Computed values

Within DFT (r2SCAN), YFe4P2 (P42/mnm) is found to have a maximum local magnetic moment of 2.70 Bohr magnetons, a magnetisation μ0M of 1.24 T, an abs(P(EF)) of 67 % and an energy by which FM order is favored over the best competing order of 45 meV per magnetic atom. Within r2SCAN+rVV10, Cu2Ni6O7(OH)2 (C2/m) is found to have an average volume per atom of 8.8 Å^3/atom. Within r2SCAN+U, LuFe2HfO6 (P21/m) is found to have a computed smallest direct band-gap energy Eg,dir of 1.57 eV. EuCl2·2H2O (C2/m) was studied in r2SCAN+D3 (remark: the magnetic order is undecided), where its magnetic moment per atom equals 0.78 μ_B/atom. Rb2Co2O5 (C2/m) was studied in r2SCAN+rVV10, where its maximum local magnetic moment equals 2.61 Bohr magnetons, its magnetisation μ0M equals 0.00 T and its energy by which FM order is favored over the best competing order equals -196 meV per magnetic atom. Within HSEsol, Cs2GaH3 (P6_3mc) is found to have a magnetic moment per atom of 0.00 μ_B/atom. LaNb6S8 (R-3) was studied in DFT (PBE), where its E_form equals -1.13 eV per atom. Within r2SCAN+rVV10, Cs2MnVO4 (I-4) is found to have a magnetic moment per atom of 0.50 μ_B/atom. NaLuO2 (P6_3/mmc) was studied in DFT (PBE), where its E_form equals -2.76 eV per atom. Within DFT (r2SCAN), ScCuAl2 (Cmcm) is found to have a shear modulus G of 70 GPa and a Young's modulus of 172 GPa. TiRhPd2 (P4/mmm) was studied in DFT (r2SCAN), where its average volume per atom equals 14.5 Å^3/atom. Mn3GeN4 (I-42m) was studied in DFT (r2SCAN), where its magnetic moment per atom equals 0.38 μ_B/atom.